When YSc2InN4 (I-4m2, No. 119) is calculated with GGA-PBE, the m_h* (harmonic average over directions) is 0.404 m_e, the shear modulus (VRH average) is 116.8 GPa, the VRH-averaged elastic modulus E is 286.0 GPa, the second-order elastic constant C11 is 304.3 GPa and the second-order elastic constant C12 is 105.1 GPa.

We ran PET-MAD-S 1.6 (machine-learned potential) on PbSi5C6 (P3m1) (remark: without LO-TO splitting) and found that its highest Γ-point phonon frequency is 900 1/cm.

We ran Stillinger-Weber (force field) on HgZnS2 (P63mc, No. 186) and found that its second-order elastic constant C44 is 22.93 GPa, its ν_H is 0.354, its longitudinal sound speed in the polycrystalline material is 4.499 km/s, its transverse acoustic velocity v_T in polycrystalline form is 2.140 km/s and its Debye temperature from elastic constants is 254.6 K.

When Mg5Zn2O7 (Immm, No. 71) is calculated with vdW-DF-cx, the electron effective mass m* is 0.30 m_e.

We ran GGA-PBE on AuIn (P4/mmm) (+3% uniaxial strain along [001]) and found that its average strain perpendicular to the loading direction is -0.922 %.

When Mg3P (Pm-3m, No. 221) is calculated with GGA-PBEsol, the atomic volume is 18.6 Å3/atom.

When CdMnTe2 (P-3m1, No. 164) (-3% uniaxial strain along [0001]) is calculated with MACE-MPA-0 (machine-learned potential), the atomic volume is 26.9 Å3/atom.

We ran PET-OMat-S (machine-learned potential) on BaNiSnTe4 (I-4, No. 82) and found that its ΔH_f is -0.52 eV per atom.